DFT results

Formula  Symmetry  Method  Result
Ba8InGe2  #12  r2SCAN  field gradient Vzz (In) 4.27 ×10²¹ V/m²; field gradient's asymmetry (In) 0.43; quadrupole coupling size (In) 79.7 MHz; highest NQR line (In) 13.1 MHz; field gradient Vzz (Ge) 1.54 ×10²¹ V/m²; field gradient's asymmetry (Ge) 0.45
CuAuGa2S4  #82  r2SCAN  field gradient Vzz (Au) 3.40 ×10²¹ V/m²; field gradient's asymmetry (Au) 0.00
Y2Ir2Ge  #15  r2SCAN  field gradient Vzz (Ir) -30.8 ×10²¹ V/m²; field gradient's asymmetry (Ir) 0.89; quadrupole coupling size (Ir) 608 MHz; highest NQR line (Ir) 342 MHz
AuSnPSe3  #2  r²SCAN+rVV10  field gradient Vzz (Au) -33.0 ×10²¹ V/m²; field gradient's asymmetry (Au) 0.21; quadrupole coupling size (Au) 436 MHz; highest NQR line (Au) 220 MHz
RbCuHgSe2  P2/c  r²SCAN+rVV10  field gradient Vzz (Hg) -20.2 ×10²¹ V/m²; field gradient's asymmetry (Hg) 0.52; quadrupole coupling size (Hg) 189 MHz; highest NQR line (Hg) 98.7 MHz
TaCrIr2  #123  r2SCAN  field gradient Vzz (Ta) -5.92 ×10²¹ V/m²; quadrupole coupling size (Ta) 454 MHz; highest NQR line (Ta) 97.2 MHz; field gradient's asymmetry (Cr) 0.12
Mg3PtAl3Si2  P-62m  r2SCAN  field gradient Vzz (Si) -0.41 ×10²¹ V/m²
BaPtIn  #12  r2SCAN  field gradient Vzz (Pt) 32.1 ×10²¹ V/m²; field gradient's asymmetry (Pt) 0.19
KFeIrP2  #119  r2SCAN  field gradient Vzz (Fe) 0.55 ×10²¹ V/m²; field gradient's asymmetry (Fe) 0.27
SrPtZn2  Pnma  r2SCAN  field gradient Vzz (Pt) 31.9 ×10²¹ V/m²; field gradient's asymmetry (Pt) 0.23
Ca2PtAl  #160  r²SCAN+rVV10  field gradient Vzz (Pt) 16.2 ×10²¹ V/m²; field gradient's asymmetry (Pt) 0.00
La3Cu4Au2  C2/m  r2SCAN  field gradient Vzz (Au) 29.8 ×10²¹ V/m²; field gradient's asymmetry (Au) 0.14; quadrupole coupling size (Au) 394 MHz; highest NQR line (Au) 198 MHz
Zr2Ni3PtSi4  #115  r2SCAN  field gradient Vzz (Pt) -8.51 ×10²¹ V/m²; field gradient's asymmetry (Pt) 0.00
Rb3NaIrO4  C2/c  r2SCAN  field gradient Vzz (Ir) 54.4 ×10²¹ V/m²; field gradient's asymmetry (Ir) 0.03
Mg2IrCu  #123  r2SCAN  field gradient Vzz (Ir) 6.99 ×10²¹ V/m²; field gradient's asymmetry (Ir) 0.00
YPdPtIn  #187  r2SCAN  field gradient Vzz (Pt) -7.56 ×10²¹ V/m²; field gradient's asymmetry (Pt) 0.00
Ba4PtSn  #15  r2SCAN  field gradient Vzz (Pt) 17.8 ×10²¹ V/m²; field gradient's asymmetry (Pt) 0.80; field gradient Vzz (Sn) 8.68 ×10²¹ V/m²; field gradient's asymmetry (Sn) 0.40
SrPt2CuSi2  #164  r2SCAN  field gradient Vzz (Pt) 9.10 ×10²¹ V/m²; field gradient's asymmetry (Pt) 0.00
LaPt3AuB  #191  r2SCAN  field gradient Vzz (B) -0.18 ×10²¹ V/m²; quadrupole coupling size (B) 0.173 MHz; highest NQR line (B) 0.087 MHz
Ti5VPt2  P-4m2  r2SCAN  field gradient Vzz (Pt) 4.00 ×10²¹ V/m²; field gradient's asymmetry (Pt) 0.03
PdPtAl2  #4  r2SCAN  field gradient Vzz (Pt) 1.45 ×10²¹ V/m²; field gradient's asymmetry (Pt) 0.42
SrIrZn  #74  r2SCAN  field gradient Vzz (Ir) -25.7 ×10²¹ V/m²; field gradient's asymmetry (Ir) 0.14
FeCo2Ir  #123  r2SCAN  field gradient Vzz (Ir) 2.97 ×10²¹ V/m²; field gradient's asymmetry (Ir) 0.00; quadrupole coupling size (Ir) 58.7 MHz; highest NQR line (Ir) 29.3 MHz
BaSrAuSi3  #69  r2SCAN  field gradient Vzz (Au) 42.8 ×10²¹ V/m²; field gradient's asymmetry (Au) 0.17; quadrupole coupling size (Au) 566 MHz; highest NQR line (Au) 284 MHz